hexagonal C₂TaW₂ (P6₃/mmc) | LAK (remark: doubtful: it includes the strain energy of another functional's geometry) | formation energy 0.1 eV per atom
cubic CGaRu₃ (Pm3̄m) | AM05 | formation energy 0.0 eV per atom
tetragonal Al₂Ir₂MnPdTi₂ (P4̄m2) | PBEsol | formation energy -0.8 eV per atom
In2Al6As7Bi (P3m1) | PET-OMat-S (machine-learned potential) | formation energy -0.3 eV per atom
hexagonal AuCuTi (P6/mmm) | LDA (remark: doubtful: it includes the strain energy of another functional's geometry) | formation energy -0.2 eV per atom
orthorhombic CoW₅ (Cmmm) | PET-OMat-S (machine-learned potential) | formation energy 0.2 eV per atom
Na3MoO4 (I-42m) | LAK (remark: doubtful: it includes the strain energy of another functional's geometry) | formation energy -2.1 eV per atom
monoclinic MoSe₂Te₂Zr (P2/m) | HSE06 (remark: doubtful: it includes the strain energy of another functional's geometry) | formation energy -0.8 eV per atom
Ba2PdLi3Ga4 (P-4m2) | PBEsol | formation energy -0.3 eV per atom
tetragonal BCuRh₂Sc (P4/mmm) | PET-OMat-S (machine-learned potential) | formation energy -0.6 eV per atom
monoclinic Co₄Ge₄TiV₃ (Pm) | r²SCAN | formation energy -0.3 eV per atom
W3Se2Te4 (P-6m2) | r2SCAN+rVV10 | formation energy -0.2 eV per atom
Ga2ScAlO6 (C2/m) | vdW-DF2 | formation energy -2.7 eV per atom
tetragonal Ni₄Sn₃Ti (I4/mmm) | PBEsol | formation energy -0.3 eV per atom
trigonal Hg₂Pb₄Se₅Te (P3̄m1) | r²SCAN | formation energy -0.5 eV per atom
2H-MoSSe (P6₃mc) | RPA@r2SCAN | formation energy -0.6 eV per atom
InRhF6 (R-3) | MS2 (remark: doubtful: it includes the strain energy of another functional's geometry) | formation energy -2.0 eV per atom
cubic IrNiTi₆ (Pm3̄) | SevenNet-l3i5 (machine-learned potential) | formation energy -0.4 eV per atom
orthorhombic Co₆Mn₅Si (Immm) | BEEF-vdW (remark: doubtful: it includes the strain energy of another functional's geometry) | formation energy -0.2 eV per atom
cubic Cs₂F₆RbSc (Fm3̄m) | HSE06 | formation energy -3.4 eV per atom
orthorhombic Cl₂O₂Se (Fdd2) | LDA (remark: doubtful: it includes the strain energy of another functional's geometry) | formation energy -0.5 eV per atom
rhombohedral CuSSbSi (R3m) | PBEsol | formation energy -0.2 eV per atom
tetragonal CuO₄Sn₃ (I4mm) | HSE06+D3(BJ) (remark: not the ground state; doubtful: it includes the strain energy of another functional's geometry) | formation energy -1.1 eV per atom
PtAg3 (I4/mmm) | r2SCAN+SOC | formation energy 0.0 eV per atom